Computed values

Within r²SCAN+D3(BJ), a neutral Ga-on-Te antisite in In2Ga2S3Te [P3m1] (32-atom cell, from the pure elements) is found to have an E_form of 2.21 eV. Neutral antisite aluminum on the indium sublattice (site 2 of 2) in AlIn₆Sb₇ [R3, No. 146] (relative to the pure elements, supercell of 42 atoms) was studied in DFT (PBEsol), where its E_form equals -0.04 eV. A neutral Ga vacancy (next to 4 P) in In2Ga3P3S3 [Pm] (33-atom cell, from the pure elements) was studied in BEEF-vdW (remark: doubtful: it includes the strain energy of another functional's geometry), where its E_form equals 4.14 eV. Within LAK, neutral antisite platinum on the aluminum sublattice (site 4 of 4) in Al₄Pt₂WTi [Pmm2, No. 25] (relative to the pure elements, supercell of 32 atoms) (remark: doubtful: it includes the strain energy of another functional's geometry) is found to have an E_form of 0.67 eV. Within PET-MAD-S 1.6 (machine-learned potential), neutral antisite arsenic on the copper sublattice in CuHf₂As₄ [P4̄m2, No. 115] (relative to the pure elements, supercell of 28 atoms) is found to have an E_form of 2.35 eV. Within DFT (r2SCAN), neutral antisite nickel on the platinum sublattice in Ni₄PtZr [F4̄3m, No. 216] (relative to the pure elements, supercell of 24 atoms) is found to have an E_form of 1.30 eV. Neutral antisite arsenic on the gallium sublattice (site 5 of 5) in AlGa₅N₅As [Cm, No. 8] (relative to the pure elements, supercell of 36 atoms) was studied in SevenNet-l3i5 (machine-learned potential), where its E_form equals 1.93 eV. Neutral antisite tantalum on the iridium sublattice in IrTa₄C₂ [Cmcm, No. 63] (relative to the pure elements, supercell of 42 atoms) was studied in DFT (r2SCAN), where its E_form equals 2.27 eV. Within optPBE-vdW, a neutral Ca interstitial in CaAg8Zn4 [C2/m] (26-atom cell, from the pure elements) (remark: doubtful: it includes the strain energy of another functional's geometry) is found to have an E_form of 2.37 eV. Within DFT (PBEsol), a neutral Li vacancy (site 3 of 3) in Li2TaO3 [C2/m] (36-atom cell, from the pure elements) is found to have an E_form of 1.73 eV. A neutral Zr-on-Ir antisite in ZrNbMoIr [F-43m] (32-atom cell, from the pure elements) was studied in DFT (PBEsol), where its E_form equals 2.11 eV. Within DFT (r2SCAN), a neutral oxygen interstitial defect in YBaSe₂F [P4/mmm, No. 123] (relative to the pure elements, supercell of 30 atoms) is found to have an E_form of -1.40 eV. Within DFT (PBEsol), a neutral tantalum-site vacancy (next to 8 Ta) in ordered TiTa₂.₅Nb₀.₅ [I4/mmm, No. 139] (relative to the pure elements, supercell of 32 atoms) is found to have an E_form of 2.66 eV. Within PET-OMat-S (machine-learned potential), a neutral silver-site vacancy in Ag₂Pd₄La [I4/mmm, No. 139] (relative to the pure elements, supercell of 28 atoms) is found to have an E_form of 1.40 eV. Within MS-PBEl, a neutral H interstitial in ScBiSe [P4/nmm] (24-atom cell, from the pure elements) (remark: doubtful: it includes the strain energy of another functional's geometry) is found to have an E_form of 0.38 eV. A neutral S-on-Hg antisite in MgCd2HgS4 [P3m1] (32-atom cell, from the pure elements) was studied in TM (remark: doubtful: it includes the strain energy of another functional's geometry), where its E_form equals 1.10 eV.